Simulation summary

HSE06 with spin-orbit coupling predicts that Sr2AuSb in Fm-3m has a density-of-states mass of the n side's electrons of 0.75 mₑ and a calculated excess of its least direct gap over that gap of 0.00 eV.

HSE06 with spin-orbit coupling gives Zn2VN3 in Cmc21 a density-of-states mass of the n side's electrons of 0.84 mₑ and a calculated excess of its least direct gap over that gap of 0.19 eV.

HSE06 with spin-orbit coupling gives alpha-gallium oxide a density-of-states mass of the n side's electrons of 0.28 mₑ and a calculated excess of its least direct gap over that gap of 0.25 eV.

HSE06 with spin-orbit coupling predicts that ilmenite AgSbO3 in R-3 has a density-of-states mass of the n side's electrons of 0.30 mₑ and a calculated excess of its least direct gap over that gap of 0.02 eV.

HSE06 with spin-orbit coupling gives β-silver gallium oxide a density-of-states mass of the n side's electrons of 0.31 mₑ and a calculated excess of its least direct gap over that gap of 0.10 eV.

HSE06 with spin-orbit coupling gives Ca2PbGeN4 in Pmn21 a density-of-states mass of the n side's electrons of 0.27 mₑ and a calculated excess of its least direct gap over that gap of 0.03 eV.

HSE06 with spin-orbit coupling gives hexagonal gallium telluride in P63/mmc a density-of-states mass of the n side's electrons of 0.59 mₑ and a calculated excess of its least direct gap over that gap of 0.62 eV.

HSE06 with spin-orbit coupling predicts that rorisite (CaClF) in P4/nmm has a density-of-states mass of the n side's electrons of 0.64 mₑ and a calculated excess of its least direct gap over that gap of 0.00 eV.

HSE06 with spin-orbit coupling gives orthorhombic Zn2PtO4 in Imma a density-of-states mass of the n side's electrons of 0.49 mₑ and a calculated excess of its least direct gap over that gap of 0.37 eV.

HSE06 with spin-orbit coupling predicts that chalcopyrite silver gallium telluride has a density-of-states mass of the n side's electrons of 0.16 mₑ and a calculated excess of its least direct gap over that gap of 0.00 eV.

HSE06 with spin-orbit coupling gives orthorhombic PbMg2GeN4 in Pmn21 a density-of-states mass of the n side's electrons of 0.23 mₑ and a calculated excess of its least direct gap over that gap of 0.00 eV.

HSE06 with spin-orbit coupling predicts that wurtzite gallium nitride in P63mc has a density-of-states mass of the n side's electrons of 0.22 mₑ and a calculated excess of its least direct gap over that gap of 0.00 eV.

HSE06 with spin-orbit coupling predicts that orthorhombic ordered CaSn0.5Ge0.5N2 in Pmn21 has a density-of-states mass of the n side's electrons of 0.26 mₑ and a calculated excess of its least direct gap over that gap of 0.06 eV.

HSE06 with spin-orbit coupling predicts that triclinic CuZn3InS5 in P1 has a density-of-states mass of the n side's electrons of 0.24 mₑ and a calculated excess of its least direct gap over that gap of 0.00 eV.

HSE06 with spin-orbit coupling predicts that Cu3Mg2SbO6 in R-3c has a density-of-states mass of the n side's electrons of 0.63 mₑ and a calculated excess of its least direct gap over that gap of 0.00 eV.

HSE06 with spin-orbit coupling predicts that tetragonal KMgP in P4/nmm has a density-of-states mass of the n side's electrons of 0.24 mₑ and a calculated excess of its least direct gap over that gap of 0.04 eV.